Simulation summary

Task: estimate the DFT-LDA result for TaWC2 in C2/m, No. 12 (biaxially strained by -0.75% in the (001) plane).
Answer: calculated electronic band gap 0.0 eV

Task: estimate the PBE0@PBE result for ordered Mg0.25Zn0.75S0.25Se0.75 in Pm, No. 6 (+2% equibiaxial strain in (001), other strain components zero).
Answer: calculated electronic band gap 3.2 eV